First-principles data

AuGaPdSc (F-43m) / r2SCAN meta-GGA / states at the Fermi level per eV per atom of its element (Sc 3d): 0.72 / states at the Fermi level per eV per atom of its element (Pd 4d): 0.26 / states at the Fermi level per eV per atom of its element (Au 5d): 0.12 / states at the Fermi level per eV per atom of its element (Ga 4s): 0.049 / states at the Fermi level per eV per atom of its element (Ga 4p): 0.46
Ag2Au2Ga (Cmcm) / r2SCAN meta-GGA / mean interband ε2 from 800 to 2500 nm: 41
Li3Se3Y (R-3) / r2SCAN meta-GGA / electron mass (in the ab plane): 0.91 m_e / electron mass (along c): 4.2 m_e
GeSb5Y8 (I-4) / r²SCAN+rVV10 / net magnetic moment: 0.33 μB/atom
Co4IrNi15 (P4/mmm) / r2SCAN meta-GGA / formation energy: 0.02 eV/atom
AcAuGa6 (P4/mmm) / r2SCAN meta-GGA / colour CIELAB (L*): 81 / colour CIELAB (a*): 0.00 / colour CIELAB (b*): -3 / colour CIELAB (C*): 3
C4Cr4U (I4/m) / r2SCAN meta-GGA / elastic constant (C11): 361 GPa / elastic constant (C12): 92.3 GPa / elastic constant (C13): 120 GPa / elastic constant (C33): 303 GPa / elastic constant (C44): 131 GPa / elastic constant (C66): 107 GPa
natrolite (Na2Al2Si3O10·2H2O) / r2SCAN meta-GGA / r2SCAN gap without the coupling: 5.27 eV